First-principles data

r2SCAN+rVV10 predicts that bis(acetylacetonato)dioxomolybdenum adsorbed on a full inhibitor layer of bis(dimethylamino)dimethylsilane (bound by SiMe2(NMe2)2 + H* → SiC4H12N* + C2H7N; 1.8 per nm²), less one molecule per cell, on a-Al₂O₃ (7.2 OH/nm²) (1.11 nm² periodic slab model) (remark: crowded by its periodic images; one patch of a glass that a learned potential made; the slab has a lower form) has a minimum interatomic distance between O of the adsorbed molecule and H of the substrate surface of 1.94 Å, a minimum interatomic distance between O of the adsorbed molecule and Al of the substrate surface of 1.92 Å, a h(Mo) of the precursor above the uppermost heavy atom of the unperturbed layer of -0.5 Å and a net Bader charge on the adsorbed molecule of -0.01 e.

r2SCAN+rVV10 predicts that H2O adsorbed on a full inhibitor layer of butanoic acid (bound by nPrCOOH + NH2* → C4H7O2* + NH3; 4.3 per nm²) on amorphous Si₃N₄ with surface densities of 4.3 NH₂ and 4.3 NH per nm² (1.16 nm² periodic slab model) (remark: one patch of a glass that a learned potential made; the slab has a lower form) has a minimum interatomic distance between O of the adsorbed molecule and H of the substrate surface of 1.97 Å, a minimum interatomic distance between H of the adsorbed molecule and N of the substrate surface of 2.11 Å, a minimum interatomic distance between H of the adsorbed molecule and O of the substrate surface of 2.21 Å and a net Bader charge on the adsorbed molecule of -0.02 e.

r2SCAN+rVV10 predicts that tricarbonyl(cycloheptatriene)molybdenum adsorbed on a-WO₃ with 4.1 OH/nm² (W native oxide model) (1.46 nm² periodic slab model) (remark: one patch of a glass that a learned potential made) has a minimum interatomic distance between O of the adsorbed molecule and H of the substrate surface of 1.80 Å and a net Bader charge on the adsorbed molecule of 0.04 e.

r2SCAN+rVV10 gives H2O adsorbed on a full inhibitor layer of butyl(dimethylamino)dimethylsilane (bound by SiMe2(nBu)(NMe2) + H* → SiC6H15* + C2H7N; 2.1 per nm²) on a-SiO₂ (4.1 OH/nm²) (1.45 nm² periodic slab model) (remark: one patch of a glass that a learned potential made; the slab has a lower form) a minimum interatomic distance between O of the adsorbed molecule and H of the substrate surface of 1.66 Å, a minimum interatomic distance between H of the adsorbed molecule and O of the substrate surface of 1.90 Å and a net Bader charge on the adsorbed molecule of 0.00 e.